DFT results

We ran BEEF-vdW + harmonic transition-state theory on rescaled rev-vdW-DF2 geometries and vibrations on O out-diffusion at the Ru(10-11) surface (the most weakly bound atom of an adsorbed layer of 10.6 O atoms/nm² (7 per cell), with the others left on the surface, from its most stable site up to 2.15 Å deep to that on the surface) (remark: not checked against measurements; a host atom moved far off its site) and found that its log₁₀[k(200 °C)/s⁻¹] is 10.0, its log₁₀[k(300 °C)/s⁻¹] is 10.5 and its log₁₀[k(400 °C)/s⁻¹] is 10.9.
We ran r2SCAN+rVV10 + harmonic transition-state theory on rescaled rev-vdW-DF2 geometries and vibrations on N diffusion in Ir toward the stepped (211) surface (the most weakly bound atom of an adsorbed layer of 9.6 N atoms/nm² (7 per cell), with the others left on the surface, from its most stable site up to 2.15 Å deep to that on the surface) (remark: not checked against measurements) and found that its log₁₀[k(200 °C)/s⁻¹] is 7.9, its log₁₀[k(300 °C)/s⁻¹] is 8.9 and its log₁₀[k(400 °C)/s⁻¹] is 9.5.
When near-surface diffusion of atomic N into the Mo(111) slab (the most weakly bound atom of an adsorbed layer of 5.8 N atoms/nm² (3 per cell), with the others left on the surface, from its most stable site up to 2.15 Å deep to that 2.15 to 4.3 Å deep) is calculated with BEEF-vdW + harmonic transition-state theory on rescaled rev-vdW-DF2 geometries and vibrations (remark: not checked against measurements), the log₁₀[k(200 °C)/s⁻¹] is -2.7, the log₁₀[k(300 °C)/s⁻¹] is 0.0 and the log₁₀[k(400 °C)/s⁻¹] is 2.0.
We ran RPBE + harmonic transition-state theory on rescaled rev-vdW-DF2 geometries and vibrations on F out-diffusion at the Rh(100) surface (1.7 F atoms/nm², from its most stable site 2.15 to 4.3 Å deep to that on the surface) (remark: not checked against measurements; the saddle leads to a state with a displaced host atom) and found that its log₁₀[k(200 °C)/s⁻¹] is 13.0, its log₁₀[k(300 °C)/s⁻¹] is 13.1 and its log₁₀[k(400 °C)/s⁻¹] is 13.1.
We ran rev-vdW-DF2 + harmonic transition-state theory on F diffusion into the Si-terminated NiSi2(111) surface (the most weakly bound atom of an adsorbed layer of 5.9 F atoms/nm² (3 per cell), with the others left on the surface, from its most stable site up to 2.58 Å deep to that 2.58 to 5.16 Å deep) (remark: not checked against measurements; a whole plane shifted sideways, so it may depend on the slab's size) and found that its log₁₀[k(200 °C)/s⁻¹] is 3.0, its log₁₀[k(300 °C)/s⁻¹] is 4.6 and its log₁₀[k(400 °C)/s⁻¹] is 5.8.
We ran rev-vdW-DF2 + harmonic transition-state theory on H diffusion toward the bulk at the Si/Ti-terminated (131) face of TiSi2 in the C54 phase (axes a < b < c, 1.4 H atoms/nm², from its most stable site up to 2.15 Å deep to that 2.15 to 4.3 Å deep, no tunneling) (remark: not checked against measurements) and found that its log₁₀[k(200 °C)/s⁻¹] is 10.0, its log₁₀[k(300 °C)/s⁻¹] is 10.6 and its log₁₀[k(400 °C)/s⁻¹] is 11.0.
When outward diffusion of F at the W(110) surface (the most weakly bound atom of an adsorbed layer of 10.5 F atoms/nm² (6 per cell), with the others left on the surface, from its most stable site up to 2.15 Å deep to that on the surface) is calculated with r2SCAN+rVV10 + harmonic transition-state theory on rescaled rev-vdW-DF2 geometries and vibrations (remark: not checked against measurements; the saddle leads to a state with another adatom moved), the log₁₀[k(200 °C)/s⁻¹] is 11.7, the log₁₀[k(300 °C)/s⁻¹] is 11.9 and the log₁₀[k(400 °C)/s⁻¹] is 12.0.
We ran BEEF-vdW + harmonic transition-state theory on rescaled rev-vdW-DF2 geometries and vibrations on N out-diffusion at the Cu(110) surface (1.8 N atoms/nm², from its most stable site up to 2.15 Å deep to that on the surface) (remark: the same calculation in rev-vdW-DF2 missed its lab check; a host atom moved far off its site) and found that its log₁₀[k(200 °C)/s⁻¹] is 12.4, its log₁₀[k(300 °C)/s⁻¹] is 12.5 and its log₁₀[k(400 °C)/s⁻¹] is 12.6.